DFT results

GW (G0W0@PBEsol) predicts that indium disilicate (C2/m) (at 12 GPa) has a calculated direct gap Eg,dir of 5.554 eV.
HSE06 predicts that LuScSi2O7 (C2) (-2.25% uniaxial strain along [100]) has a calculated direct gap Eg,dir of 6.739 eV.
PBE0 predicts that TlScTi2S6 (Pmm2) has a calculated direct gap Eg,dir of 1.904 eV.
r2SCAN gives TiSi3O8 (P3m1) (biaxial ε∥ = +3%, (10-10) plane) a calculated direct gap Eg,dir of 4.443 eV.